DFT results

With harmonic transition-state theory on r²SCAN+rVV10//rev-vdW-DF2, we obtain for the reaction CH3CH2CH2* → CH3CH2CH* + H* on Si/Ti-terminated Ti5Si3(0001) (remark: the same calculation in rev-vdW-DF2 missed its lab check on barriers; run without spin, with rev-vdW-DF2's change with spin added; the program warned about an electronic state; the barrier may be too low, as DFT didn't follow the whole path) a log10 of the forward rate constant in s⁻¹ at 200 °C of 3.5, a log10 of the forward rate constant in s⁻¹ at 300 °C of 5.3, a log10 of the forward rate constant in s⁻¹ at 400 °C of 6.5 and a log10(k$_{rev}$/s⁻¹) at 300 °C, per site at unit coverages of -2.8.